Compound  Space group  System  Functional  Remark  Result
ZrNCl  R-3m  free-standing 2D crystal, 2 layers thick  SevenNet-l3i5+D3(BJ) (machine-learned potential)  -  cleavage energy Ecl 0.3 J m⁻²
ordered In0.5Al0.5P  P3m1  (11-20) surface plane, thickness t = 6.0 Å  HSE06@PBE  -  VBM depth below vacuum 6.0 eV
MnKP  P4/nmm  (100) surface plane, thickness t = 9.5 Å  PBE  not the ground state  average nearest-neighbor distance 2.587 Å; film thickness t from the outermost nuclear positions 8.227 Å; shortest interatomic distance 2.203 Å
ordered Ge0.5Si0.5O2  C222_1  (110) surface plane, thickness t = 15.2 Å  PET-OMat-S (machine-learned potential)  -  surface formation energy 0.9 J m⁻²